Calculations on MoCl4(g) + 4/3 NH3(g) → Mo(s) + 2/3 N2(g) + 4 HCl(g) with ωB97M(2) with measured sublimation enthalpies (remark: the same calculation in ωB97M-V missed its lab check) yield a reaction enthalpy at 298 K of 0.32 eV.
Calculations on the reaction Ru(tmm)(CO)3(g) + 1/4 chd(g) → Ru(s) + 2/3 C6H6(g) + CH3CCH(g) + 3/2 CO2(g) (chd: 1,3-cyclohexadiene, tmm: trimethylenemethane) with ωB97M-V with measured sublimation enthalpies (remark: this method missed its lab check) yield a reaction enthalpy at 298 K of -0.37 eV.